DFT-HSE06 gives the (10-10) surface of SnAs (space group P63/mmc) (3.4 Å film) (remark: doubtful) a workfunction of 4.66 eV.